Simulation summary

1. Ni4PdW (space group F-43m), Ni_Pd^×, 24-atom simulation cell: PBEsol near-Fermi-level density of states (DOS, window half-width ≈ 0.4 eV) 0.853 states/eV per atom
2. BaMg2Au (space group R3m): PBEsol near-Fermi-level density of states (DOS, window half-width ≈ 0.4 eV) 0.711 states/eV per atom
3. In6Pd6Sr (space group C2/m): vdW-DF2 near-Fermi-level density of states (DOS, window half-width ≈ 0.4 eV) 0.496 states/eV per atom
4. Ta2Hf3S3Se7 (space group P3m1), I_Se (site 4 of 7), 1-in-21 replacement: LDA near-Fermi-level density of states (DOS, window half-width ≈ 0.4 eV) 0.375 states/eV per atom
5. CaZrMn4Si4 (space group P4/mmm), Sc substituting for Zr, 1 in 4: HSE06 near-Fermi-level density of states (DOS, window half-width ≈ 0.4 eV) 0.382 states/eV per atom, spin polarization around the Fermi energy -9.39 %, total spin magnetic moment of the cell 54.26 μB, largest on-site spin moment 3.545 μB
6. Nb2C (niobium subcarbide) (space group P-3m1), O_C, 1-in-9 replacement: r2SCAN near-Fermi-level density of states (DOS, window half-width ≈ 0.4 eV) 0.404 states/eV per atom
7. Sr6RhGa2 (space group P31m), Pb substituting for Ga, 1 in 6: AM05 near-Fermi-level density of states (DOS, window half-width ≈ 0.4 eV) 0.762 states/eV per atom
8. SnAl5Sr5 (space group P-6m2), Hg_Al (3-fold site), 1-in-20 replacement: optB88-vdW near-Fermi-level density of states (DOS, window half-width ≈ 0.4 eV) 0.419 states/eV per atom